When BaSr2 (P-3m1, no. 164) is calculated with PBEsol, the Allen–Dynes logarithmic average frequency is 5.3 meV and the twice the first moment of the Eliashberg function α²F(ω) is 9 meV².

We ran PBEsol on pyrite-type RhS2 and found that its Allen–Dynes logarithmic average frequency is 17.8 meV, its clean-limit London penetration depth is 74 nm, its clean-limit coherence length is 8 nm, its spread of SC gap Δ(k) over the FS is 58 % and its twice the first moment of the Eliashberg function α²F(ω) is 676 meV².

We ran PBEsol on Rh2S (Fm-3m, no. 225) and found that its Allen–Dynes logarithmic average frequency is 11.3 meV, its clean-limit London penetration depth is 94 nm, its clean-limit coherence length is 21 nm, its spread of SC gap Δ(k) over the FS is 64 %, its twice the first moment of the Eliashberg function α²F(ω) is 325 meV² and its Bc(0 K) is 127 mT.

When ScSiS (P4/nmm, no. 129) is calculated with PBEsol, the Allen–Dynes logarithmic average frequency is 26.6 meV, the clean-limit London penetration depth is 43 nm, the clean-limit coherence length is 2553 nm and the twice the first moment of the Eliashberg function α²F(ω) is 322 meV².

We ran PBEsol on BaAu (Pm-3m, no. 221) and found that its Allen–Dynes logarithmic average frequency is 6.4 meV, its clean-limit London penetration depth is 44 nm, its clean-limit coherence length is 978 nm and its twice the first moment of the Eliashberg function α²F(ω) is 29 meV².

We ran PBEsol on Ba2Mg (I4/mmm, no. 139) and found that its Allen–Dynes logarithmic average frequency is 8.0 meV, its clean-limit London penetration depth is 76 nm, its clean-limit coherence length is 1555 nm and its twice the first moment of the Eliashberg function α²F(ω) is 48 meV².

When 1T-TiTe2 (P-3m1, no. 164) is calculated with PBEsol, the Allen–Dynes logarithmic average frequency is 14.5 meV, the clean-limit London penetration depth is 66 nm, the clean-limit coherence length is 4550 nm and the twice the first moment of the Eliashberg function α²F(ω) is 117 meV².

When LiTiSiAs (P4/nmm) is calculated with PBEsol, the Allen–Dynes logarithmic average frequency is 27.8 meV and the twice the first moment of the Eliashberg function α²F(ω) is 245 meV².

When Ca2AlGe2 (P4/mbm, no. 127) is calculated with PBEsol, the Allen–Dynes logarithmic average frequency is 12.3 meV, the clean-limit London penetration depth is 75 nm, the clean-limit coherence length is 51 nm, the spread of SC gap Δ(k) over the FS is 55 % and the twice the first moment of the Eliashberg function α²F(ω) is 200 meV².

We ran r2SCAN on HfRhGe (P-62m, no. 189) and found that its Allen–Dynes logarithmic average frequency is 10.7 meV, its clean-limit London penetration depth (r2SCAN) is 90 nm, its coherence length ξ of the defect-free superconductor calculated with the r2SCAN functional is 73 nm, its relative width of the superconducting gap distribution on the Fermi surface (r2SCAN functional) is 84 % and its r2SCAN-calculated λ × mean-squared phonon energy is 139 meV².

We ran PBEsol on LuNb3H8 (Pm-3m, no. 221) and found that its Allen–Dynes logarithmic average frequency is 13.9 meV, its clean-limit London penetration depth is 61 nm, its clean-limit coherence length is 690 nm and its twice the first moment of the Eliashberg function α²F(ω) is 752 meV².

When LaPd5 (P6/mmm) is calculated with PBEsol, the Allen–Dynes logarithmic average frequency is 8.4 meV, the clean-limit London penetration depth is 62 nm, the clean-limit coherence length is 287 nm, the spread of SC gap Δ(k) over the FS is 111 % and the twice the first moment of the Eliashberg function α²F(ω) is 72 meV².